Formula	Symmetry	Functional	Largest ω$_{LO}$ among the polar modes [cm-1]
Na2SbF5	P212121	DFT (r2SCAN)	533
monoclinic Ag$_2$In$_2$Te$_3$Se	C2	r2SCAN and r2SCAN+rVV10	209
orthorhombic perovskite CaVO$_3$	-	PBEsol+U	718
AgAlP2S6	Fdd2	DFT (r2SCAN)	614
orthorhombic RbLaF$_4$	Pnma	DFT (r2SCAN)	411
monoclinic La$_2$B$_8$O$_{15}$	P2/c	DFT (r2SCAN)	1345
monoclinic Na$_2$SrMg(PO$_4$)$_2$	C2/c	DFT (r2SCAN)	1176
tetragonal Cs$_2$MnF$_5$	P4/mmm	r2SCAN+U and HSE06	600